Calculations on SiBr adsorbed on C54-TiSi<sub>2</sub>(111) with Si termination with rev-vdW-DF2 yield a Bader charge on the adsorbate (net) of -0.38 e, an adsorbate-induced work function change, one adsorbate per 1.36 nm² of 0.10 eV and a maximum harmonic vibrational wavenumber of the adsorbate of 432 cm⁻¹.

With rev-vdW-DF2, we obtain for CHCC adsorbed on the Al/Ni-terminated NiAl(110) surface a Bader charge on the adsorbate (net) of -1.76 e, an adsorbate-induced work function change, one adsorbate per 0.94 nm² of -0.20 eV and a maximum harmonic vibrational wavenumber of the adsorbate of 3046 cm⁻¹.

Calculations on atomic N adsorbed on GaN(0001), with NH2 on three in four of the top Ga atoms and NH3 on the rest (coverage 0.95 per nm²) with r2SCAN+rVV10 (remark: the slab has an unscreened polarization field; at best metastable, as a reacted form is lower in r2SCAN+rVV10) yield a Bader charge on the adsorbate (net, positive for electron loss) of -0.02 e, an adsorbate-induced shift of the vacuum level of 0.03 eV and an adsorbate magnetic moment, Hirshfeld spin analysis, magnitude of 2.90 μB.

Calculations on SiF4 adsorbed on Si0.5Ge0.5(100)-(2×1), with one Cl on each dimer atom (coverage 0.82 per nm², intact) with r2SCAN+rVV10 (remark: one random arrangement of the alloy) yield a Bader charge on the adsorbate (net, positive for electron loss) of -0.02 e and an adsorbate-induced shift of the vacuum level of 0.05 eV.

With r2SCAN+rVV10, we obtain for SiH4 adsorbed on Si(111), with one CH3 on each top Si atom (coverage 0.87 per nm², intact) a Bader charge on the adsorbate (net, positive for electron loss) of 0.00 e and an adsorbate-induced shift of the vacuum level of 0.01 eV.

With r2SCAN+rVV10, we obtain for GaMe3 adsorbed on fluorinated monoclinic HfO2(001), with 7.6 bridging F per nm² (coverage 0.95 per nm², intact) (remark: one of several forms of this termination; the surface is metastable, as it has a lower form) a Bader charge on the adsorbate (net, positive for electron loss) of 0.08 e and an adsorbate-induced shift of the vacuum level of -0.10 eV.

With rev-vdW-DF2, we obtain for Rh(EtCp) adsorbed on Rh(111) precovered with 4.0 N per nm² (slab area 1.01 × 10⁻¹⁴ cm² per cell) a Bader charge on the adsorbate (net) of 0.56 e, a work function change upon adsorption, ΔΦ of -1.50 eV and a maximum harmonic vibrational wavenumber of the adsorbate of 3152 cm⁻¹.

With r2SCAN+rVV10, we obtain for SiMe3(NHSiMe3) adsorbed on amorphous Al2O3 with 7.2 OH per nm² (adsorbed without dissociation, 0.45/nm²) (remark: one small patch, and a learned potential made the glass; the surface is metastable, as it has a lower form) a Bader charge on the adsorbate (net, positive for electron loss) of 0.05 e and an adsorbate-induced shift of the vacuum level of -0.14 eV.

Calculations on SiN adsorbed on Ru(0001) with rev-vdW-DF2 yield a Bader charge on the adsorbate (net) of -0.50 e, an adsorbate-induced work function change, one adsorbate per 1.02 nm² of -0.07 eV and a maximum harmonic vibrational wavenumber of the adsorbate of 655 cm⁻¹.

Calculations on CCHCHCHC adsorbed on the Al/Ir-terminated IrAl(110) surface with rev-vdW-DF2 yield a Bader charge on the adsorbate (net) of -1.12 e, an adsorbate-induced work function change, one adsorbate per 1.02 nm² of -0.73 eV and a maximum harmonic vibrational wavenumber of the adsorbate of 3071 cm⁻¹.

With r2SCAN+rVV10, we obtain for HfCp(NMe2)3 adsorbed on bare Pt(111) (adsorbed without dissociation, 0.94/nm²) a Bader charge on the adsorbate (net, positive for electron loss) of 0.63 e and an adsorption-induced work function change of -2.45 eV.

Calculations on CCHCH<sub>2</sub>CCCHCHC adsorbed on the Ir(111) surface with rev-vdW-DF2 yield a Bader charge on the adsorbate (net) of -0.81 e, an adsorbate-induced work function change, one adsorbate per 1.03 nm² of -1.24 eV and a maximum harmonic vibrational wavenumber of the adsorbate of 3093 cm⁻¹.